Computed values

LAK gives TaNb3O8 [C2/m] (at 5 GPa) a density of states within about 0.4 eV of the Fermi level of 0.400 states/eV per atom.
rSCAN gives TiTaNbN3 [C2/m] a density of states within about 0.4 eV of the Fermi level of 0.424 states/eV per atom.
RPBE gives VCo2NiSi2 [Pmn21, orthorhombic] a density of states within about 0.4 eV of the Fermi level of 0.981 states/eV per atom.
DFT-PBE predicts that Ta5NbN6 [Cm, monoclinic] (under 5 GPa) has a density of states within about 0.4 eV of the Fermi level of 0.113 states/eV per atom.
DFT-PBEsol predicts that NbPtS2Se2 [Imm2, orthorhombic] has a density of states within about 0.4 eV of the Fermi level of 0.443 states/eV per atom.
DFT-PBEsol predicts that WV3O8 [Pmmm, orthorhombic] has a density of states within about 0.4 eV of the Fermi level of 0.533 states/eV per atom, a spin polarisation near the Fermi level of 64.62 % and a largest spin moment on one atom of 1.456 μB.
optB88-vdW gives TiSeTe [Pm, monoclinic] a density of states within about 0.4 eV of the Fermi level of 0.415 states/eV per atom.
DFT-PBE gives a sheet of CuO a density of states within about 0.4 eV of the Fermi level of 0.450 states/eV per atom and a highest zone-centre vibration of the computed cell of 573.1 cm⁻¹.
DFT-r2SCAN gives Ti5Ga4 [P63/mcm, hexagonal] ([0001] axis strained by +3%, remaining dimensions unchanged) a density of states within about 0.4 eV of the Fermi level of 1.017 states/eV per atom, an energy relative to the unstrained cell of 8.279 meV/atom and a uniaxial stress, positive in tension of 5.825 GPa.
DFT-PBEsol predicts that CuFe2O4 [Fd-3m] has a density of states within about 0.4 eV of the Fermi level of 0.802 states/eV per atom and a spin polarisation near the Fermi level of -86.74 %.
DFT-PBEsol gives La3FeAl2O9 [Cmmm, orthorhombic] a density of states within about 0.4 eV of the Fermi level of 0.212 states/eV per atom, a spin polarisation near the Fermi level of -78.67 % and a largest spin moment on one atom of 1.163 μB.
DFT-PBEsol gives ZnBi [Pbca] (+1.5% biaxial strain in the (001) plane) a density of states within about 0.4 eV of the Fermi level of 0.160 states/eV per atom, an energy relative to the unstrained cell of 2.584 meV/atom and a mean in-plane stress, positive in tension of 1.103 GPa.
LAK gives HfV5CN5 [P3m1, trigonal] (-3.6% isotropic strain within the (0001) plane) a density of states within about 0.4 eV of the Fermi level of 0.510 states/eV per atom.
vdW-DF-cx gives Lu2Bi2AsCl [P3m1, trigonal] (fixed Y2Bi2AsCl cell) a density of states within about 0.4 eV of the Fermi level of 0.642 states/eV per atom.
DFT-PBE predicts that In4Al2N3Sb3 [P3m1, trigonal] has a density of states within about 0.4 eV of the Fermi level of 0.202 states/eV per atom.
DFT-PBE gives MnNi3 [P4/mmm] (+1.6% uniaxial strain along [001], other dimensions held) (remark: doubtful) a density of states within about 0.4 eV of the Fermi level of 1.393 states/eV per atom.